First-principles data

- monoclinic MgZnCl4 [C2/m]: PBE+D3 E_f -1.56 eV/atom
- tetragonal HfZr3O8 [P-42m]: vdW-DF E_f -3.63 eV/atom
- SnCl4 [P2/c]: SevenNet-0+D3(BJ) (machine-learned potential) E_f -1.12 eV/atom
- rhombohedral BiSbSeTe2 [R3m]: r2SCAN+D4 E_f -0.27 eV/atom